Calculated properties

PBEsol gives Ag2In (space group R3m) a volume of 19 Å³ per atom.

PBEsol gives Sr2ZnS2F2 (space group P-4m2) (remark: doubtful) a hole mass (harmonic mean over directions) of 0.911 m_e.